First-principles data

* MnRh4In3 (P4/mmm): r2SCAN+SOC magnetocrystalline anisotropy coefficient -0.21 MJ/m³, E_MAE -0.17 meV per magnetic atom, net spin magnetization 0.43 T